First-principles data

1. K2Ag4Cr3O12 (Cmcm): r2SCAN+U magnetization M 0.00 Bohr magnetons per atom
2. VClF2 (I4_1/amd): r2SCAN magnetization M 0.50 Bohr magnetons per atom
3. CoFe4AlO8 (R3m): r2SCAN+U formation energy from the elements -1.87 eV/atom
4. LaAuGe (P6_3mc): r2SCAN ρ_calc 9.46 g cm⁻³, formation energy ΔEcp relative to the most competing phases -44 meV per atom, E_coh per atom 4.72 eV/atom, DOS at EF 0.19 per eV per atom